Computed values

InGa4Sb3Te3 (Pmm2) by DFT (r2SCAN) => average distance from In to its 4 nearest neighbors 2.800 angstrom
In2B2As3Sb (Cm) by DFT (r2SCAN) => average distance from In to its 4 nearest neighbors 2.653 angstrom
AlIn3S6 (Cm) by hybrid DFT (HSE06) => average distance from In to its 4 nearest neighbors 2.487 angstrom, average distance from Al to its 4 nearest neighbors 2.272 angstrom
TlInPBi (Cc) by DFT (r2SCAN) => average distance from In to its 4 nearest neighbors 2.745 angstrom, average distance from Tl to its 4 nearest neighbors 2.806 angstrom
Sc2InGaS6 (Pm) by HSE06+D3 => average distance from In to its 4 nearest neighbors 2.447 angstrom, average distance from Ga to its 4 nearest neighbors 2.299 angstrom
In4PAsSb2 (Cm) by DFT (r2SCAN) => average distance from In to its 4 nearest neighbors 2.725 angstrom